Computed values

[spin-polarized r2SCAN+rVV10 on geometries relaxed without spin] polar Pca2_1 Hf0.5Zr0.5O2(001) slab between the O faces of two RuO2(100) electrodes shorted together, 8 cation planes thick, ordered alloy, rutile RuO2 strained to fit the film, abrupt single-domain model, polarization counted from cubic fluorite, with 1/2 O added for each outermost cation at its top interface, at the bottom electrode (remark: the same calculation in r2SCAN+rVV10 missed its lab check; sensitive to spin; includes any change in the interface's bonding): change in the electron barrier on polarization switching (pointing away from the electrode minus toward it) = 1.59 eV
[r2SCAN+rVV10] wurtzite Al0.67Sc0.33N(0001) thin-film capacitor with its top and bottom Mo(110) electrodes shorted together, 8 cation planes thick, ordered alloy with zigzag chains of the rarer cation, at +2% biaxial strain, bcc Mo strained to fit the film, abrupt single-domain model (remark: this method missed its lab check; the electrode is strained by up to 5.7%; includes any change in the interface's bonding): change in the electron barrier on polarization switching (pointing away from the electrode minus toward it) = -0.25 eV, effective screening length = -0.011 Å
[PBEsol on r2SCAN+rVV10 geometries] polar Pca2_1 Hf0.5Zr0.5O2(001) slab between the Ti faces of two TiN(111) electrodes shorted together, 8 cation planes thick, ordered alloy, rock-salt TiN strained to fit the film, single domain, polarization counted from cubic fluorite, with Ge in place of all the outermost cations at its top interface, at the bottom electrode (remark: the same calculation in r2SCAN+rVV10 missed its lab check; an interface reacted; includes any change in the interface's bonding): change in the electron barrier on polarization switching (pointing away from the electrode minus toward it) = 0.47 eV
[TASK on r2SCAN+rVV10 geometries] TiC(001)/P4mm-PbZr0.5Ti0.5O3(001)/TiC(001) capacitor under short-circuit boundary conditions, 17 cation planes thick, ending in PbO, ordered alloy, rock-salt TiC strained to fit the film, abrupt single-domain model (remark: the same calculation in r2SCAN+rVV10 missed its lab check; the electrode is strained by up to 7.7%; a band edge is near the Fermi level in r2SCAN+rVV10, so carriers may spill into the film; includes any change in the interface's bonding): change in the electron barrier on polarization switching (pointing away from the electrode minus toward it) = 1.72 eV
[r2SCAN+rVV10] wurtzite Al0.67Sc0.33N(0001) thin-film capacitor with its top and bottom Pt(111) electrodes shorted together, 8 cation planes thick, ordered alloy with zigzag chains of the rarer cation, fcc Pt strained to fit the film, abrupt single-domain model, with Sc in place of all the outermost cations at its top interface, at the bottom electrode (remark: this method missed its lab check; includes any change in the interface's bonding): change in the electron barrier on polarization switching (pointing away from the electrode minus toward it) = -0.15 eV, effective screening length = -0.006 Å
[PBEsol on r2SCAN+rVV10 geometries] polar Pca2_1 Hf0.5Zr0.5O2(001) slab between the C faces of two TaC(111) electrodes shorted together, 8 cation planes thick, ordered alloy, rock-salt TaC strained to fit the film, single domain, polarization counted from cubic fluorite (remark: the same calculation in r2SCAN+rVV10 missed its lab check; an electrode reconstructed; an interface reacted; includes any change in the interface's bonding): change in the electron barrier on polarization switching (pointing away from the electrode minus toward it) = -0.55 eV
[spin-polarized r2SCAN+rVV10 on geometries relaxed without spin] a shorted capacitor of polar (Pca21) Hf0.5Zr0.5O2 (001) between O-ended IrO2(100) electrodes, 8 cation planes thick, ordered alloy, rutile IrO2 strained to fit the film, abrupt single-domain model, polarization counted from cubic fluorite, with 1/2 O removed and 1/2 F added for each outermost cation at its top interface, at the top electrode (remark: the same calculation in r2SCAN+rVV10 missed its lab check; an electrode reconstructed; includes any change in the interface's bonding): change in the electron barrier on polarization switching (pointing away from the electrode minus toward it) = 0.94 eV
[TASK on r2SCAN+rVV10 geometries] a shorted capacitor of wurtzite AlN (0001) between Ru(0001) electrodes, 8 cation planes thick, hcp Ru strained to fit the film, abrupt single-domain model, with 1 N added for each outermost cation at its top interface, at the bottom electrode (remark: the same calculation in r2SCAN+rVV10 missed its lab check; includes any change in the interface's bonding): change in the electron barrier on polarization switching (pointing away from the electrode minus toward it) = -0.05 eV